Calculated properties

PET-OMat-S (machine-learned potential) run on NiCrO3 in R3 (remark: doubtful) finished: wavenumber of the lowest-lying optical phonon at the Brillouin zone centre (negative if imaginary) = 171.8 cm-1
r²SCAN+D3(BJ) run on BaNaAgSnSe₄ in C2, at 2 GPa finished: wavenumber of the lowest-lying optical phonon at the Brillouin zone centre (negative if imaginary) = 29.37 cm-1, direction-averaged optical dielectric constant = 6.205, mean long-wavelength refractive index = 2.491